DFT results

cobalt [P63/mmc], interstitial C, ferromagnetic, most stable site, C next to 6 Co | RPBE | Bader charge on C -0.92 e | C Bader volume 7.3 Å³ | magnetic moment on the C atom 0.10 Bohr magnetons | change in total magnetic moment relative to the perfect crystal -2.2 Bohr magnetons
clean Ir(111), C atom (bonded to 2 H, N and C; C-N 1.47 Å, C-C 1.52 Å; one of 3 alike) of intact adsorbed Zr(NEtMe)4, coverage 0.63 per nm² | r2SCAN on r2SCAN+rVV10 geometries | Q_Bader of C (ground state) 0.32 e | final-state Bader charge of C, including the core-hole charge -0.76 e | Bader electrons gained by the adsorbate upon core-hole creation (overestimates the charge transfer) 0.52 | initial-state ΔBE(C 1s) range across like atoms (max − min) 0.16 eV
bare (10-10) face of GaN, C atom (in C2H5Al; bonded to 2 H, C and Al) of reacted AlEt3 (split into C2H5Al (on Ga and N) and 2 × C2H5 (on Ga)), coverage 1.01 per nm² | r2SCAN on r2SCAN+rVV10 geometries (remark: other products may be lower) | Q_Bader of C (ground state) -0.66 e | final-state Bader charge of C, including the core-hole charge -1.35 e | Bader electrons gained by the adsorbate upon core-hole creation (overestimates the charge transfer) 0.21
AlN(0001) with 0.75 F per top-layer Al atom, C atom (bonded to 3 H and N; C-N 1.52 Å) of intact adsorbed SiMe3(NMe2), coverage 1.00 per nm² | r2SCAN on r2SCAN+rVV10 geometries (remark: the slab has an unscreened polarization field; a bond of the surface opens) | Q_Bader of C (ground state) 0.17 e | final-state Bader charge of C, including the core-hole charge -0.83 e | Bader electrons gained by the adsorbate upon core-hole creation (overestimates the charge transfer) 0.12
4H-silicon carbide, defect pair of O incorporated on the C sublattice and Ga incorporated on the Si sublattice, 4H polytype, charge -1, on the C site with 4 Si at 1.89 Å and the Si site with 4 C at 1.89 to 1.90 Å, atom: C with 3 Si at 1.84 to 1.85 Å and 1 Ga at 1.98 Å, 2.0 Å from the defect | DFT-r2SCAN | QTAIM atomic charge of C in the ground state -2.55 e | Bader charge difference Δq of C (defective minus pristine crystal) 0.22 e
hydroxylated α-Al2O3(0001) surface with 15.3 bridging OH groups per nm², C atom (bonded to H and 2 C; one of 7 alike) of intact adsorbed MgCp2, coverage 0.73 per nm² | r2SCAN on r2SCAN+rVV10 geometries (remark: partly dissociated, with a bond stretched by over 18%) | Q_Bader of C (ground state) -0.14 e | final-state Bader charge of C, including the core-hole charge -1.25 e | Bader electrons gained by the adsorbate upon core-hole creation (overestimates the charge transfer) 0.11 | initial-state ΔBE(C 1s) range across like atoms (max − min) 0.66 eV
fluorinated (-111) face of monoclinic-phase HfO2 carrying 18.3 fluorine atoms per square nanometer, C atom (bonded to 2 H, O and C; C-O 1.47 Å, C-C 1.50 Å; one of 3 alike) of intact adsorbed Si(OEt)4, coverage 0.76 per nm² | r2SCAN on r2SCAN+rVV10 geometries (remark: the surface is metastable, as it has a lower form; a bond of the surface opens) | Q_Bader of C (ground state) 0.42 e | final-state Bader charge of C, including the core-hole charge -0.59 e | Bader electrons gained by the adsorbate upon core-hole creation (overestimates the charge transfer) 0.08 | initial-state ΔBE(C 1s) range across like atoms (max − min) 0.11 eV
bare hexagonal La2O3(0001), C atom (in C4F3; bonded to 2 C and F) of reacted hexafluorobutadiene (split into 3 × F (on La) and C4F3 (on La and O)), coverage 0.83 per nm² | r2SCAN on r2SCAN+rVV10 geometries (remark: other products may be lower) | Q_Bader of C (ground state) 0.49 e